compound & space group & theory & conduction-band density-of-states effective mass [m_0] & conduction band effective density of states N$_{c}$ at room temperature [cm^-3] & energy distance to the next-lowest conduction band with the same spin orientation [eV] & effective mass (holes) [m_0] & hole DOS effective mass [m_0] & effective DOS N$_{v}$ (T = 300 K) [cm^-3] \\
\hline
monoclinic Cs$_{2}$PbCoBr$_{6}$ & No. 12 & r2SCAN+U+rVV10 & 16 & 1.7e+21 & 0.45 & 2.4 & 3.5 & 1.6e+20 \\